Relaxed structures from a DFT study of Be on C's site next to Be on C's site in C (Fd-3m)

They can include metastable forms and reference structures, such as a clean host or a free molecule. Learned potentials proposed many of the starting structures, and made any amorphous part.

A periodic cell (Be2C254, net moment 2 μB), relaxed in r2SCAN:
256
Lattice="-7.1201 7.1201 7.1201 7.1201 -7.1201 7.1201 7.1201 7.1201 -7.1201" pbc="T T T"
C 7.118 5.342 -5.341
C 6.229 4.451 -4.451
C 4.451 6.231 -4.452
C 7.117 3.56 -3.559
C 5.339 5.34 -3.562
C 3.562 7.123 -3.562
C 4.449 4.447 -2.674
C 8.003 4.451 -2.664
C 2.674 6.233 -2.673
C 6.228 6.231 -2.672
C 4.45 8.011 -2.672
C 9.767 2.675 -2.636
C 3.558 1.78 -1.782
C 7.116 1.78 -1.778
C 10.66 1.78 -1.765
C 1.782 3.562 -1.781
C 5.338 3.557 -1.783
C 8.879 3.559 -1.758
C 3.561 5.335 -1.787
C 7.116 5.34 -1.78
C 5.339 7.118 -1.784
C 3.559 8.899 -1.782
C 2.666 0.891 -0.893
C 6.227 0.891 -0.891
C 9.775 0.887 -0.874
C 0.893 2.674 -0.886
C 4.448 2.669 -0.891
C 7.997 2.671 -0.878
C 2.671 4.448 -0.891
C 6.227 4.445 -0.893
C 0.89 6.232 -0.89
C 4.448 6.218 -0.902
C 2.669 8.004 -0.897
C 3.558 0.001 -0.002
C 7.12 0.004 0
C 10.677 0.001 0.003
C 1.779 1.781 -0.001
C 5.337 1.78 0
C 8.891 1.782 0.009
C -0.001 3.562 0.003
C 3.559 3.558 -0.001
C 7.112 3.559 0.005
C 1.777 5.336 -0.002
C 5.338 5.331 -0.009
C 3.56 7.098 -0.021
C 1.768 8.891 -0.012
C 2.669 -0.89 0.889
C 6.235 -0.883 0.889
C 9.791 -0.889 0.892
C 13.348 -0.887 0.886
C 0.887 0.891 0.886
C 4.448 0.89 0.889
C 8.007 0.892 0.895
C 11.569 0.892 0.89
C 2.669 2.669 0.89
C 6.225 2.67 0.893
C 9.787 2.671 0.894
C 0.888 4.448 0.892
C 4.448 4.446 0.888
C 8.008 4.448 0.892
C -0.893 6.233 0.895
C 2.665 6.221 0.886
C 6.232 6.214 0.875
C 0.883 8.004 0.889
C 4.444 7.976 0.868
C 2.659 9.768 0.879
C 0.889 11.571 0.889
C 3.521 8.772 1.741
C 3.564 -1.773 1.785
C 7.141 -1.759 1.781
C 10.682 -1.779 1.779
C 1.777 0.001 1.779
C 5.34 0.002 1.78
C 8.905 0.007 1.781
C 12.459 0.002 1.778
C -0.002 1.78 1.778
C 3.559 1.78 1.779
C 7.117 1.781 1.783
C 10.68 1.782 1.781
C 1.778 3.558 1.779
C 5.337 3.559 1.78
C 8.898 3.561 1.782
C -0.008 5.335 1.781
C 3.557 5.335 1.777
C 7.119 5.337 1.778
C -1.782 7.123 1.783
C 1.759 7.098 1.781
C 5.34 7.105 1.76
C -0.003 8.899 1.78
C -1.78 10.681 1.779
C 1.773 10.675 1.785
C 2.659 -2.659 2.692
C 9.793 -2.668 2.669
C 6.264 -2.648 2.665
C 0.884 -0.885 2.67
C 4.453 -0.888 2.674
C 8.021 -0.878 2.669
C -0.892 0.892 2.669
C 2.669 0.89 2.669
C 6.229 0.892 2.671
C 9.792 0.894 2.67
C 0.888 2.669 2.668
C 4.448 2.67 2.669
C 8.008 2.672 2.671
C -0.895 4.447 2.67
C 2.667 4.446 2.669
C 6.228 4.45 2.669
C -2.672 6.231 2.671
C 0.877 6.218 2.669
C 4.447 6.225 2.667
C -0.892 8.011 2.671
C 2.647 7.976 2.665
C 0.888 9.786 2.674
C 7.135 -3.541 3.56
C 1.768 -1.768 3.569
C 5.342 -1.778 3.563
C 8.909 -1.771 3.558
C -0.003 0.003 3.559
C 3.559 0.002 3.561
C 7.121 0.004 3.56
C -1.781 1.781 3.559
C 1.779 1.78 3.558
C 5.339 1.781 3.559
C 8.899 1.782 3.56
C -3.561 3.561 3.56
C -0.003 3.557 3.558
C 3.56 3.559 3.558
C 7.118 3.562 3.56
C -1.783 5.34 3.56
C 1.771 5.331 3.558
C 5.336 5.342 3.557
C -0.004 7.118 3.56
C 3.54 7.105 3.56
C -1.782 8.901 3.559
C 1.777 8.898 3.563
C 3.521 -3.522 3.688
C 9.79 -4.449 4.448
C 0.889 0.891 4.448
C 4.45 0.892 4.449
C 8.009 0.892 4.449
C -0.891 2.669 4.448
C 2.672 2.67 4.446
C 6.228 2.671 4.448
C 9.789 2.671 4.45
C 0.887 4.445 4.447
C 4.449 4.45 4.448
C -2.672 4.451 4.45
C 8.007 4.454 4.449
C -0.893 6.231 4.449
C 6.219 6.24 4.44
C -2.672 8.012 4.448
C -0.892 9.789 4.449
C 6.273 -4.371 4.494
C 8.026 -2.656 4.453
C 4.444 -2.648 4.484
C 2.669 -0.883 4.456
C 6.23 -0.887 4.451
C 2.655 6.214 4.453
C 0.886 8.009 4.451
C 4.37 7.966 4.494
C 7.108 -5.323 5.328
C 7.121 -1.775 5.342
C 1.779 0.004 5.34
C 5.339 0.004 5.342
C 8.899 0 5.336
C 0.001 1.78 5.336
C 3.562 1.781 5.337
C 7.117 1.781 5.337
C -1.78 3.56 5.338
C 1.785 3.559 5.333
C 5.339 3.562 5.338
C 8.898 3.561 5.339
C -3.562 5.342 5.339
C 0 5.34 5.336
C 3.557 5.337 5.339
C 7.114 5.348 5.335
C -1.782 7.123 5.337
C 1.775 7.118 5.342
C 5.322 7.132 5.328
C 5.34 -3.541 5.355
C 3.56 -1.759 5.362
C 6.22 -6.22 6.22
C 4.447 -4.447 6.235
C 2.665 -2.666 6.239
C 6.232 -2.656 6.246
C 0.89 -0.891 6.228
C 4.448 -0.878 6.242
C -0.89 0.889 6.227
C 2.674 0.892 6.227
C 6.228 0.892 6.229
C -2.667 2.666 6.228
C 0.901 2.671 6.218
C 4.451 2.672 6.229
C 8.004 2.67 6.225
C 2.671 4.448 6.229
C -4.451 4.45 6.23
C -0.885 4.451 6.223
C 6.228 4.454 6.227
C -2.67 6.235 6.225
C 0.887 6.23 6.23
C 4.445 6.226 6.234
C 5.336 -5.337 7.119
C 3.557 -3.557 7.125
C 1.777 -1.778 7.124
C 5.338 -1.771 7.129
C 0.001 -0.002 7.115
C 3.561 0.007 7.125
C 7.116 0 7.12
C -1.778 1.777 7.118
C 1.789 1.782 7.111
C 5.339 1.782 7.12
C -3.556 3.555 7.113
C 0.021 3.559 7.099
C 3.561 3.561 7.119
C 7.118 3.561 7.118
C -5.341 5.341 7.119
C 1.784 5.342 7.118
C 5.338 5.341 7.119
C -1.772 5.352 7.108
C 6.228 -4.449 8.01
C 4.448 -2.668 8.014
C 2.671 -0.889 8.012
C 0.906 0.887 7.995
C 4.449 0.894 8.013
C -0.856 2.675 7.988
C 2.673 2.671 8.008
C 6.229 2.671 8.009
C -2.649 4.461 7.999
C 0.898 4.454 8.006
C 4.45 4.45 8.01
C 5.337 -3.56 8.901
C 3.559 -1.779 8.902
C 1.782 0.001 8.898
C 0.015 1.78 8.881
C 3.56 1.782 8.9
C -1.653 3.599 8.861
C 1.784 3.563 8.897
Be -3.045 3.044 9.416
C -0.847 0.846 9.711
C 4.449 -4.449 9.79
C 2.669 -2.67 9.791
C 0.893 -0.894 9.786
C 2.67 0.892 9.789
C 0.895 2.673 9.787
C 4.449 2.671 9.789
Be -1.962 1.961 10.499
C 1.779 -1.779 10.679
C -0.012 0.012 10.663
C 3.558 0.002 10.68
C 1.778 1.783 10.677
C 3.56 3.56 10.678
C 2.666 -0.887 11.569
C 0.88 0.9 11.56
C 1.772 0.005 12.455
C 0.885 -0.886 13.346
C -0.006 0.005 14.233

A periodic cell (Be2C254, net moment 2 μB), relaxed in HSE06:
256
Lattice="-7.0907 7.0907 7.0907 7.0907 -7.0907 7.0907 7.0907 7.0907 -7.0907" pbc="T T T"
C 5.317 7.087 -5.314
C 4.429 6.203 -4.43
C 7.9 6.16 -4.387
C 6.181 7.981 -4.396
C 4.425 9.749 -4.425
C 8.849 5.33 -3.557
C 5.314 5.315 -3.543
C 3.542 7.09 -3.543
C 7.072 7.092 -3.53
C 5.298 8.862 -3.523
C 9.749 2.662 -2.661
C 4.43 4.431 -2.658
C 7.974 4.428 -2.656
C 2.658 6.205 -2.659
C 6.191 6.201 -2.643
C 4.42 7.977 -2.646
C 7.093 1.773 -1.773
C 10.636 1.773 -1.774
C 5.323 3.547 -1.774
C 8.863 3.546 -1.773
C 1.782 3.556 -1.783
C 3.546 5.321 -1.772
C 7.089 5.318 -1.769
C 1.771 7.09 -1.772
C 5.31 7.092 -1.763
C 3.539 8.861 -1.767
C 6.208 0.887 -0.888
C 9.75 0.887 -0.886
C 0.91 2.67 -0.897
C 4.441 2.663 -0.89
C 7.978 2.659 -0.886
C 2.665 4.438 -0.886
C 6.207 4.433 -0.884
C 0.885 6.204 -0.886
C 4.43 6.206 -0.881
C 2.655 7.976 -0.883
C 4.431 9.748 -0.884
C 2.662 11.506 -0.899
C 7.092 0.002 0.001
C 10.634 -0.002 0.001
C 1.9 1.806 -0.034
C 5.323 1.775 -0.002
C 8.864 1.773 0
C 12.402 1.767 0.006
C 7.093 3.546 0
C 0.005 3.552 0.006
C 3.567 3.565 0.002
C 1.774 5.319 0.001
C 5.324 5.324 0.002
C -0.001 7.09 0
C 3.543 7.091 0.003
C 1.771 8.862 0.001
C 3.545 10.633 -0.001
C 1.771 12.393 -0.018
Be 0.48 1.292 0.48
C 6.205 -0.885 0.886
C 9.748 -0.887 0.888
C 4.437 0.889 0.884
C 7.977 0.887 0.886
C 11.521 0.882 0.891
C -0.898 2.67 0.911
C 2.694 2.682 0.882
C 6.208 2.66 0.886
C 9.75 2.659 0.886
C 0.891 4.433 0.891
C 4.444 4.443 0.886
C 7.979 4.432 0.886
C -0.887 6.204 0.886
C 2.659 6.205 0.888
C 6.208 6.208 0.887
C 0.886 7.976 0.886
C 4.431 7.978 0.888
C 2.658 9.749 0.886
C 0.884 11.516 0.884
Be 1.533 0.239 1.534
C 7.09 -1.772 1.773
C 5.317 0.002 1.77
C 8.863 0 1.773
C 3.561 1.791 1.772
C 7.092 1.772 1.771
C 10.634 1.772 1.775
C 1.776 3.546 1.776
C 8.864 3.545 1.771
C -1.784 3.556 1.783
C 5.327 3.553 1.772
C 0 5.319 1.775
C 3.548 5.321 1.773
C 7.094 5.32 1.772
C -1.772 7.09 1.771
C 1.772 7.091 1.773
C 5.318 7.092 1.773
C 0.001 8.862 1.771
C 3.544 8.864 1.773
C 1.77 10.637 1.77
C -0.018 12.393 1.772
C -0.034 1.806 1.9
C 2.65 -2.65 2.65
C 6.201 -2.657 2.659
C 9.748 -2.659 2.659
C 4.422 -0.878 2.65
C 7.976 -0.886 2.658
C 6.205 0.886 2.658
C 9.748 0.885 2.659
C 2.703 0.963 2.703
C 0.882 2.682 2.695
C 4.447 2.672 2.663
C 7.977 2.655 2.655
C -0.886 4.438 2.666
C 2.66 4.434 2.661
C 6.209 4.433 2.657
C -2.659 6.205 2.658
C 0.888 6.205 2.659
C 4.432 6.206 2.659
C -0.883 7.976 2.655
C 2.658 7.978 2.658
C 0.886 9.749 2.658
C -0.899 11.506 2.663
C 3.541 -3.539 3.541
C 7.09 -3.544 3.545
C 5.311 -1.768 3.541
C 8.863 -1.771 3.543
C 3.533 0.014 3.534
C 7.09 0 3.545
C 5.321 1.774 3.546
C 8.862 1.769 3.544
C 3.548 3.549 3.548
C 7.092 3.539 3.539
C 10.633 3.545 3.547
C -1.773 5.321 3.547
C 1.773 5.321 3.548
C 5.318 5.317 3.542
C 8.864 5.315 3.543
C -3.543 7.09 3.543
C 0.003 7.091 3.544
C 3.543 7.091 3.543
C 7.091 7.089 3.544
C -1.767 8.861 3.539
C 1.773 8.864 3.545
C -0.002 10.633 3.546
C 1.771 1.791 3.561
C 0.001 3.565 3.568
C 6.204 -4.432 4.432
C 4.428 -2.656 4.429
C 7.978 -2.655 4.427
C 2.65 -0.878 4.423
C 6.201 -0.886 4.43
C 0.884 0.889 4.438
C 4.435 0.889 4.435
C 7.976 0.884 4.431
C -0.89 2.663 4.441
C 2.662 2.672 4.448
C 6.206 2.656 4.431
C 9.748 2.654 4.43
C -2.658 4.431 4.431
C 0.886 4.443 4.444
C 4.432 4.433 4.433
C 7.976 4.419 4.42
C -4.43 6.203 4.429
C -0.882 6.206 4.43
C 2.658 6.206 4.432
C 6.204 6.198 4.426
C -2.647 7.977 4.42
C 0.888 7.978 4.431
C 4.427 7.976 4.428
C -4.425 9.749 4.426
C -0.884 9.748 4.431
C 5.318 -3.545 5.318
C 3.541 -1.768 5.312
C 7.09 -1.772 5.317
C 1.77 0.002 5.318
C 5.317 0 5.318
C -0.002 1.775 5.323
C 3.545 1.774 5.321
C 7.09 1.77 5.318
C -1.774 3.547 5.323
C 5.316 3.54 5.317
C 8.862 3.536 5.311
C 1.771 3.553 5.327
C -3.543 5.315 5.315
C 0.002 5.324 5.324
C 3.542 5.317 5.318
C 7.092 5.296 5.298
C -5.315 7.087 5.317
C -1.764 7.092 5.311
C 1.773 7.092 5.319
C 5.307 7.081 5.307
C -3.524 8.862 5.298
C 4.432 -4.432 6.205
C 2.658 -2.657 6.202
C 6.204 -2.66 6.205
C 0.886 -0.885 6.205
C 4.429 -0.886 6.202
C -0.888 0.887 6.209
C 2.658 0.886 6.205
C 6.204 0.885 6.204
C 0.885 2.66 6.209
C 4.431 2.656 6.206
C 7.976 2.655 6.203
C -0.885 4.433 6.207
C 2.657 4.433 6.21
C 6.201 4.422 6.201
C -2.643 6.201 6.192
C 0.887 6.208 6.208
C 4.425 6.198 6.205
C 7.972 6.169 6.181
C -4.397 7.981 6.181
C 6.193 7.953 6.193
C 3.545 -3.544 7.09
C 1.773 -1.772 7.09
C 5.317 -1.772 7.09
C 0.001 0.002 7.092
C 3.544 0 7.09
C -1.773 1.773 7.093
C 1.771 1.772 7.092
C 5.317 1.77 7.091
C 0 3.546 7.093
C 3.539 3.539 7.093
C 7.088 3.54 7.089
C -1.77 5.318 7.09
C 1.772 5.32 7.094
C 5.298 5.296 7.092
C 7.057 6.963 7.057
C -3.53 7.092 7.073
C -4.388 6.16 7.9
C 4.427 -2.655 7.978
C 2.658 -0.886 7.976
C 0.886 0.887 7.978
C 4.431 0.884 7.976
C -0.887 2.659 7.979
C 2.655 2.655 7.978
C 6.203 2.655 7.976
C -2.656 4.428 7.974
C 0.885 4.432 7.979
C 4.42 4.419 7.977
C 6.181 6.169 7.973
C -3.557 5.33 8.85
C 3.543 -1.771 8.863
C 1.772 0 8.863
C -0.001 1.773 8.864
C 3.543 1.769 8.863
C -1.773 3.546 8.863
C 1.771 3.545 8.864
C 5.31 3.536 8.862
C 3.542 5.315 8.864
C 2.658 -2.659 9.749
C 0.888 -0.887 9.749
C 2.659 0.885 9.749
C -2.661 2.662 9.749
C 4.43 2.654 9.748
C -0.887 0.887 9.75
C 0.885 2.659 9.75
C -1.774 1.773 10.636
C 1.774 1.772 10.635
C 3.546 3.545 10.633
C 0.891 0.882 11.521
C 0.005 1.767 12.403

A periodic cell (Be2C254, charge -1, net moment 1 μB), relaxed in HSE06:
256
Lattice="-7.0907 7.0907 7.0907 7.0907 -7.0907 7.0907 7.0907 7.0907 -7.0907" pbc="T T T"
C 7.09 5.319 -5.318
C 5.318 7.091 -5.319
C 6.205 4.431 -4.432
C 4.433 6.204 -4.432
C 7.09 3.544 -3.544
C 5.318 5.316 -3.547
C 3.549 7.093 -3.546
C 4.431 4.426 -2.664
C 7.971 4.432 -2.654
C 2.664 6.207 -2.662
C 6.203 6.204 -2.661
C 4.433 7.977 -2.66
C 2.659 9.75 -2.658
C 9.729 2.669 -2.627
C 7.088 1.771 -1.771
C 10.623 1.778 -1.761
C 1.775 3.547 -1.771
C 5.317 3.539 -1.777
C 8.844 3.543 -1.751
C 3.547 5.311 -1.78
C 7.088 5.316 -1.773
C 5.318 7.087 -1.776
C 3.546 8.862 -1.773
C 1.771 10.636 -1.772
C 2.655 0.886 -0.887
C 6.203 0.886 -0.886
C 9.738 0.885 -0.871
C 0.891 2.66 -0.878
C 4.43 2.656 -0.888
C 7.965 2.659 -0.874
C 2.66 4.428 -0.887
C 6.201 4.423 -0.892
C 0.887 6.207 -0.885
C 4.43 6.189 -0.901
C 2.658 7.97 -0.893
C 6.205 7.974 -0.889
C 7.091 0.002 0.001
C 10.635 0 0.003
C 1.774 1.774 0.003
C 5.316 1.771 0
C 8.856 1.774 0.009
C 0 3.55 0.007
C 3.545 3.542 0
C 7.084 3.541 0.005
C 1.771 5.314 -0.001
C 5.319 5.302 -0.014
C -0.003 7.091 0.002
C 3.548 7.067 -0.022
C 7.093 7.085 -0.007
C 1.76 8.858 -0.013
C 5.32 8.858 -0.001
C 0 10.636 -0.001
C 3.55 10.628 0
C 2.66 -0.889 0.889
C 6.21 -0.882 0.887
C 9.752 -0.886 0.888
C 13.295 -0.885 0.885
C 0.885 0.887 0.885
C 4.431 0.885 0.887
C 7.975 0.888 0.891
C 11.523 0.888 0.887
C -0.887 2.66 0.888
C 2.66 2.657 0.888
C 6.2 2.657 0.89
C 9.749 2.66 0.891
C 0.885 4.43 0.89
C 4.431 4.426 0.883
C 7.976 4.428 0.888
C -0.889 6.21 0.895
C 2.656 6.195 0.882
C 6.202 6.18 0.864
C 4.424 7.939 0.86
C 0.88 7.972 0.886
C 2.648 9.724 0.874
C -0.886 9.75 0.887
C 0.888 11.52 0.888
C 5.329 7.06 1.738
C 3.5 8.742 1.719
C 3.55 -1.773 1.78
C 7.111 -1.754 1.776
C 10.637 -1.773 1.773
C 1.771 0 1.773
C 5.319 0 1.774
C 8.869 0.006 1.775
C -0.001 1.773 1.773
C 3.546 1.771 1.773
C 7.089 1.773 1.776
C 10.637 1.774 1.774
C -1.775 3.545 1.775
C 1.772 3.543 1.774
C 5.316 3.543 1.773
C 8.863 3.544 1.775
C -0.007 5.313 1.777
C 3.544 5.312 1.77
C 7.091 5.311 1.768
C -1.773 7.095 1.778
C 1.753 7.069 1.775
C 0 8.862 1.774
C -1.772 10.635 1.773
C 1.772 10.63 1.779
Be 4.126 10.031 2.378
C 2.638 7.945 2.649
C 6.23 7.915 2.573
C 9.751 -2.659 2.659
C 2.648 -2.646 2.685
C 6.237 -2.639 2.657
C 0.88 -0.881 2.661
C 4.435 -0.887 2.664
C 7.989 -0.875 2.659
C -0.888 0.888 2.659
C 2.659 0.885 2.659
C 6.204 0.887 2.66
C 9.753 0.89 2.66
C -2.659 2.659 2.66
C 0.886 2.657 2.659
C 4.431 2.658 2.659
C 7.976 2.659 2.661
C -0.89 4.428 2.661
C 2.658 4.427 2.658
C 6.204 4.43 2.658
C -2.661 6.206 2.662
C 0.875 6.192 2.659
C 4.433 6.197 2.651
C 7.982 6.196 2.658
C -0.888 7.978 2.662
C -2.66 9.749 2.659
C 0.887 9.746 2.662
C 8.873 -1.764 3.546
C -0.003 0.003 3.544
C 3.546 0.001 3.547
C 7.093 0.003 3.546
C -1.773 1.773 3.545
C 1.773 1.772 3.544
C 5.318 1.773 3.545
C 8.864 1.774 3.546
C -3.545 3.545 3.547
C -0.002 3.542 3.545
C 3.546 3.544 3.544
C 7.09 3.545 3.545
C -1.775 5.317 3.547
C 1.766 5.309 3.544
C 5.316 5.318 3.542
C 8.865 5.315 3.544
C -0.002 7.089 3.547
C 3.532 7.079 3.54
C 7.084 7.091 3.522
C -1.774 8.863 3.546
C 1.775 8.861 3.547
C 7.106 -3.521 3.558
C 1.76 -1.76 3.551
C 5.32 -1.772 3.55
C 3.5 -3.491 3.667
C 7.992 -2.644 4.434
C 2.658 -0.88 4.438
C 6.205 -0.884 4.434
C 0.886 0.887 4.431
C 4.433 0.887 4.432
C 7.976 0.887 4.431
C -0.887 2.658 4.431
C 2.662 2.658 4.428
C 6.203 2.659 4.43
C -2.66 4.431 4.433
C 0.885 4.427 4.43
C 4.432 4.431 4.43
C 7.976 4.433 4.431
C -0.888 6.204 4.432
C 2.648 6.189 4.433
C 6.199 6.211 4.422
C -2.661 7.977 4.431
C 0.886 7.976 4.432
C -0.888 9.747 4.431
C 6.23 -4.345 4.494
C 4.424 -2.633 4.469
C 4.345 7.92 4.489
C 7.084 -5.294 5.318
C 5.329 -3.511 5.349
C 3.548 -1.751 5.342
C 7.093 -1.766 5.324
C 1.773 0.003 5.318
C 5.318 0.004 5.322
C 8.864 0 5.315
C 0.002 1.772 5.315
C 3.549 1.773 5.316
C 7.087 1.774 5.315
C -1.772 3.544 5.318
C 1.778 3.543 5.312
C 5.318 3.546 5.317
C -3.547 5.319 5.319
C 0 5.317 5.316
C 3.544 5.315 5.318
C 7.086 5.323 5.314
C -1.774 7.092 5.317
C 1.771 7.089 5.319
C 5.307 7.098 5.31
C -3.548 8.862 5.317
C 6.199 -6.194 6.198
C 4.433 -4.424 6.211
C 2.656 -2.655 6.214
C 6.202 -2.637 6.229
C 0.887 -0.888 6.202
C 4.43 -0.872 6.22
C 2.664 0.889 6.202
C 6.203 0.888 6.205
C -2.655 2.654 6.205
C 0.898 2.659 6.193
C 4.433 2.66 6.204
C 7.971 2.657 6.199
C -4.43 4.429 6.207
C -0.881 4.431 6.2
C 2.661 4.43 6.204
C 6.204 4.433 6.203
C -2.658 6.207 6.201
C 0.886 6.203 6.205
C 4.43 6.199 6.21
C 7.086 -7.087 7.086
C 5.316 -5.315 7.091
C 3.544 -3.543 7.097
C 1.771 -1.772 7.095
C 5.319 -1.759 7.107
C 3.547 0.007 7.098
C 1.783 1.772 7.082
C 5.318 1.774 7.092
C 0.02 3.541 7.072
C 3.547 3.545 7.091
C -5.318 5.317 7.092
C -1.767 5.326 7.083
C 1.777 5.319 7.09
C 5.318 5.317 7.092
C -3.547 7.09 7.09
C 4.431 -2.656 7.983
C 2.66 -0.885 7.98
C 0.902 0.884 7.962
C 4.431 0.891 7.982
C -0.853 2.66 7.957
C 2.661 2.659 7.977
C -2.638 4.435 7.974
C 0.893 4.434 7.975
C 4.432 4.431 7.978
C 0.015 1.76 8.839
C -1.651 3.582 8.827
C 3.545 -1.772 8.867
C 1.775 -0.002 8.861
C 3.545 1.774 8.865
C 1.773 3.545 8.864
C 2.66 -2.661 9.752
C 2.657 0.887 9.75
C 0.882 2.658 9.751
Be -1.774 1.876 10.533
C 3.543 0.001 10.637
C 1.767 1.774 10.635
C 3.545 3.543 10.635
C 2.655 -0.885 11.522
C 0.871 0.895 11.514
C 2.657 2.658 11.522
C 1.763 0.005 12.404
C 0.883 -0.884 13.293
